Calculated properties

compound, symmetry, method, harmonic mean of the directional hole effective masses [m_e]
Hf4Pt4TlInSb2, I-4, r2SCAN+rVV10, 0.389